{"formula": "one niobium atom on free-standing monolayer 1H-WSe2 with oxygen in place of one selenium of the upper face", "xc": "r2SCAN+rVV10", "remark": "not checked against measurements; the highest hop lies on one face, not in the crossing; assumes that the spin changes freely; at its deepest site the atom has taken the place of one W, which it pushed off; a lower state that displaces an atom of the sheet isn't counted", "ΔE‡ for passage through the sheet from the most stable site [eV]": 1.86}
{"formula": "monoclinic zirconium oxide", "sg": "P21/c", "case": "point defect As_O, O sublattice position coordinated by 3 Zr atoms, mean separation 2.09 Å, total spin magnetization 1 μB (charge state +6), 0 μB (charge state +5), metastable state of the +6 defect", "xc": "DD-r2SCAN", "remark": "it has rearranged away from the named sites; one charge is never the lowest (negative U); an unsure charge correction; the host also self-traps holes; such barriers missed their lab check, and real ones can be far lower", "ΔEb for hole capture, q = +5 (classical, from potential energy curves along the configuration coordinate) [eV]": 0.14, "Marcus barrier for hole capture in charge state +5 [eV]": 0.15}
{"formula": "ferroelectric o-phase (Pca21) HfO2 (001) layer between two grounded Ti-terminated TiN (111) contacts", "case": "8 cation planes thick, rock-salt TiN strained to fit the film, abrupt single-domain model, polarization counted from cubic fluorite, with 1/2 F added for each outermost cation at its top interface, polarized away from the top interface, at the interface that the polarization points away from", "xc": "r2SCAN+rVV10", "remark": "not checked against measurements", "interplanar distance from the film's interfacial cation layer to the nearest electrode plane [Å]": 2.89, "buckling of the interfacial electrode plane [Å]": 0.21, "σ_Bader (electrode half next to the interface) [e/nm²]": 7.38, "average atoms-in-molecules (AIM) charge q(F) of the film's outermost fluorine [e]": -0.82, "average atoms-in-molecules (AIM) charge q(O) of the film's outermost oxygen [e]": -1.37, "Δz_max of the film's F beyond its outermost cations [Å]": 1.12}
{"formula": "gas-phase oxidative addition of N2H4 to Ir(Me-amd)(CO)2, giving Ir(Me-amd)(NH2)2(CO)2", "case": "Me-amd: N,N'-dimethylacetamidinate", "xc": "transition-state theory with Eckart tunneling on PBE0-D3(BJ)//ωB97X-D3(BJ)", "remark": "the same calculation in ωB97M-V missed its lab check on rates; spin-contaminated; may be far slower at low pressure", "common logarithm of the high-pressure limiting rate coefficient in cm³ molecule⁻¹ s⁻¹ at 100 °C": -42.9, "common logarithm of the high-pressure limiting rate coefficient in cm³ molecule⁻¹ s⁻¹ at 200 °C": -37.1, "common logarithm of the high-pressure limiting rate coefficient in cm³ molecule⁻¹ s⁻¹ at 300 °C": -33.2, "common logarithm of the high-pressure limiting rate coefficient in cm³ molecule⁻¹ s⁻¹ at 400 °C": -30.5}
{"formula": "MoO2Cl2* → MoOCl2* + O* on Cl-precovered, Si-terminated tetragonal MoSi2(112) (4.8 Cl/nm²)", "case": "1.24 nm² of surface per periodic cell", "xc": "r2SCAN+rVV10//rev-vdW-DF2", "remark": "the same calculation in rev-vdW-DF2 missed its lab check on clean surfaces' barriers; the surface itself rearranges; the layer rearranges into a higher form than its reference, and a lower one may exist; the saddle has no imaginary mode on a rigid slab", "ETS − EIS, with the adsorbed reactant as initial state [eV]": 0.30}
{"formula": "boron nitride (BN)", "sg": "F-43m", "case": "C_B–V_N center, charge +1, spin 1/2, about C3v symmetry, nucleus: N with 4 B at 1.52 to 1.57 Å, 4.09 Å from the atom with the most spin, mean of 3 alike", "xc": "HSE06", "p contribution to the site's PAW-sphere spin magnetisation [electrons]": 0.009}
{"formula": "hydroxylated monoclinic HfO2(001), with 7.6 bridging OH per nm²", "case": "N atom (in C8H25N4Sn; bonded to 2 C and Sn, and to Hf of the surface) of reacted Sn(NMe2)4 (turned into C8H25N4Sn (with H from the slab, on Hf and O)), coverage 0.95 per nm²", "xc": "r2SCAN+rVV10", "remark": "other products may be lower", "shortest N-C bond distance [Å]": 1.47, "N-C bond length (max) [Å]": 1.48, "N–Sn bond length [Å]": 2.14, "adsorbate–surface N–Hf bond length [Å]": 2.44, "perpendicular height above the outermost heavy atom of the adsorbate-free substrate [Å]": 1.2}
{"formula": "hydroxylated α-quartz SiO2(10-10) with 7.6 vicinal silanols nm⁻²", "case": "etch step (*O)SiF3 + HF(g) → *OH + SiF4(g) (HF breaking the last Si-O back bond, with a neighbouring group of the surface as the proton's relay; once the site has reacted with 2 HF), computational cell spanning 1.31 nm² in the surface plane", "xc": "RPBE//r2SCAN+rVV10", "remark": "not checked against measurements; a better way to the gas may need less; other bonds change too", "E_des of the gaseous product [eV]": -0.27}
{"formula": "amorphous In-Ga-Zn oxide (In:Ga:Zn = 10:1:1)", "case": "O atom (of a hydroxyl; neighbours In at 2.15 Å (which has 5 O), In at 2.16 Å (5 O), In at 2.33 Å (6 O); H at 0.968 Å; 0.97 Å from the defect) at interstitial H (charge +1; as a hydroxyl; nearest metals In at 2.7 Å, In at 2.7 Å, In at 2.9 Å, Zn at 3.1 Å and In at 3.1 Å), 1 eV broadening, energy scale calibrated to ZnO's measured peak", "xc": "r2SCAN with a full core hole", "remark": "such values missed their lab check; a learned potential made the glass", "photon energy at which the O K-edge absorption cross section first reaches 0.25 Mb [eV]": 533.72, "centroid energy of the O K-edge absorption spectrum between 528 and 548 eV [eV]": 539.42, "O K-edge XANES peak energy (peak 1 of 3) [eV]": 535.5, "energy of the 2nd of 3 peaks in the O K-edge XANES [eV]": 538.7, "energy of the 3rd of 3 peaks in the O K-edge XAS spectrum [eV]": 541.2}
{"formula": "C on O's site near the interface of amorphous SiO2 on amorphous InGaZnO4", "case": "1.7 Å into the amorphous InGaZnO4 from interface 1", "xc": "r2SCAN", "remark": "one site in one model; one charge is only metastable; includes a wider rearrangement of the stack; an unsure charge correction; the same calculation in HSE06 missed its lab check", "(+4/+3) charge transition level above the a-InGaZnO4 VBM [eV]": 2.87}
{"formula": "SiO2 on (001) silicon (model 3)", "case": "Si dangling bond (backed by three Si, a centre of the Pb family) with added CH3 near the interface, Si side of interface 1, d = 0.9 Å", "xc": "HSE06", "remark": "one site in one model; the site was built around H, so may be tight; a lower structure may be missing; its depth differs with its charge; not checked against measurements", "passivation reaction energy (negative if exothermic) exchanging atoms with graphite and H2 molecules (Fermi level at mid-gap of Si) [eV]": -1.83, "defect passivation energy with CH4 as the reactant and 1/2 H2 as the byproduct (Fermi energy at the center of the silicon bandgap, negative if exothermic) [eV]": -0.46}
{"formula": "a bilayer of PtSSe (Se-Pt-S from the bottom) on ZrS2 in AbC AcB stacking", "case": "sites lettered from the bottom, anions in capitals, strained to a common lattice", "xc": "optB86b-vdW", "remark": "not checked against measurements", "Δφ (electrostatic potential in vacuum, above minus below) [mV]": -658.4, "interlayer C-mode frequency (rigid-layer approximation) [cm^-1]": 17.3, "layer-breathing mode (LBM) frequency for rigid layers [cm^-1]": 35.0}
{"formula": "gallium(III) arsenide (GaAs)", "case": "As_Ga–B_Ga center, charge +2, atom: As with 4 As at 2.47 to 2.55 Å, part of the defect", "xc": "r2SCAN", "As Bader charge q (ground state) [e]": 0.06}
{"formula": "Si(100)-(2×1)-Cl (one per dimer atom) with 3.4 F per nm² in place of Cl", "case": "one impact of a neutral 25 eV Ar atom, normal incidence at 0 K, aimed 0.1 Å off the highest Si, the path missing an F 1.5 Å above the top by 0.58 Å and a top-level Si by 0.10 Å, z measured downward from the host's highest atom, negative above it", "xc": "r2SCAN molecular dynamics", "remark": "one trajectory, not a mean", "potential energy gain after 43.3 fs [eV]": 5.59, "potential energy gain after 63.8 fs [eV]": 8.35, "potential energy gain after 144.5 fs [eV]": 17.95, "potential energy gain after 210.5 fs [eV]": 16.20, "potential energy gain after 240.5 fs [eV]": 13.32, "potential energy gain after 301 fs [eV]": 12.00}
{"formula": "bixbyite indium sesquioxide", "case": "point defect Mn_In, C2 In site, charge state +1, 3 unpaired electrons, phonon scattering by free carriers neglected, 1e20 cm⁻³ defects", "xc": "PBEsol (partly with r2SCAN force constants) + T-matrix and Boltzmann transport", "remark": "the same calculation in r2SCAN missed its lab check on dopants that give free carriers; the defect's scattering is probably a little low; leaves out scattering by the defect's spin or reorientation", "lattice thermal conductivity at 300 K with a boundary scattering length of 20 nm [W/m-K]": 3.36, "lattice thermal conductivity at 300 K with a boundary scattering length of 100 nm [W/m-K]": 5.58, "lattice thermal conductivity at 300 K with a boundary scattering length of 1000 nm [W/m-K]": 9.40}
{"formula": "adsorbed Ta monomer at a type-B step (triangular microfacet) on Ir(111)", "xc": "r2SCAN+rVV10", "remark": "the program warned about an electronic state", "shortest distance to an Ir atom at the bottom of the step [Å]": 2.48, "adatom Bader charge at the step's foot [e]": 1.41, "size of the Hirshfeld local spin moment at the step foot [μB]": 0.00}